First-principles data

1. a-HfO2 with OH coverage of 6.7 nm⁻², surface Hf atom (bonded to 6 O, and to O of the adsorbate; 3.1 Å below the adsorbate-free surface's top heavy atom) beside the adsorbed product of the step O-H* + AlMe2(OiPr) → O-AlMe(OiPr)* + CH4, coverage 0.84 per nm²: r²SCAN ΔSCF on r²SCAN+rVV10 geometries (remark: its lab check passed, but had no case like this; one small patch, and a learned potential made the glass; the product may have lower forms; less sure for a transition metal in a compound) XPS chemical shift of Hf 4f7/2 from the substrate component 0.57 eV, initial-state contribution to the Hf 4f7/2 core-level shift relative to the substrate peak 0.49 eV, ΔBE_final(Hf 4f7/2) vs. substrate peak 0.08 eV